Simulation summary

HfZnSi2O7 (#5) | GGA-PBEsol | mean distance from the Hf site to its 6 nearest neighbours 2.076 Å
AlGe2TaO6 (#225) | GGA-PBE (remark: doubtful) | hole mass (harmonic mean over directions) 1.417 m_e
hexagonal NiMg2, -0.75% equibiaxial strain in (10-10) | EAM (force field) | energy relative to the unstrained cell 0.511 meV/atom | mean in-plane stress, positive in tension -0.579 GPa
indium(III) oxide (#43) | PET-OMat-S (machine-learned potential) | shear modulus (Hill average) 53.35 GPa | Young's modulus (Hill average) 139.6 GPa | Poisson's ratio (Hill average) 0.308 | longitudinal speed of sound in a polycrystal 5.170 km/s | transverse speed of sound in a polycrystal 2.721 km/s | elastic Debye temperature 387.3 K [expt.: In2O3 (phase not stated): Young's modulus = 160.03 GPa (film, 298 K, crystallised by plasma bombardment at -800 V bias, on glass, 30 nm indentation depth, nanoindentation)]
Pb2SeCTe5 (#156) | rev-vdW-DF2 | volume 29 Å³ per atom
ReMoSTe3 (P3m1) | r²SCAN | density of states within about 0.2 eV of the Fermi level 0.663 states/eV per atom
gamma-InSe (R3m) | HSE06@PBE | theoretical smallest direct gap 0.996 eV [expt.: smallest direct gap = 1.35 eV (rhombohedral)]
LaBaLiTeO6 (#216), under an applied pressure of 4 GPa | HSE06@PBE | theoretical smallest direct gap 5.753 eV